First-principles data

At the DFT-HSE06 level, the (110) surface of Co5CuGa4 (space group P4/mmm) (8.0 Å film) shows a theoretical bandgap of 0.00 eV.
At the DFT-HSE06 level, the (110) surface of monoclinic VNb4C5 (space group C2/m) (11.8 Å film) shows a theoretical bandgap of 0.00 eV.
At the DFT-r2SCAN level, hexagonal CoNbGe (space group P6_3mc) shows a theoretical bandgap of 0.00 eV.
At the DFT-PBEsol level, the (110) surface of orthorhombic W2TaHfSi2 (space group Fmm2) (6.5 Å film) shows a theoretical bandgap of 0.00 eV.
According to DFT-HSE06, the (001) surface of orthorhombic Al2PtBa (space group Cmcm) (14.6 Å film) has a theoretical bandgap of 0.00 eV.
At the DFT-r2SCAN level, orthorhombic Zn5S3Se2 (space group Immm) shows a theoretical bandgap of 0.00 eV.
At the HISS level, the (110) surface of Ta4CoAl (space group P4/mcc) (8.8 Å film) shows a theoretical bandgap of 0.00 eV.
According to HISS, monoclinic CuAgS6 (space group C2/m) has a theoretical bandgap of 0.00 eV.
At the DFT (LDA) level, the (100) surface of orthorhombic lithium ozonide (space group Imm2) (6.8 Å film) shows a theoretical bandgap of 0.00 eV.
According to DFT-HSE06, rhombohedral BiSn3LiTe5 (space group R3m) has a theoretical bandgap of 0.53 eV.
At the HSE12 level, the (100) surface of monoclinic NiCoZr2 (space group P2_1/m) (9.8 Å film) shows a theoretical bandgap of 0.00 eV.
At the DFT-HSE06 level, the (001) surface of TiNiAl2 (space group Cmcm) (15.6 Å film) shows a theoretical bandgap of 0.00 eV.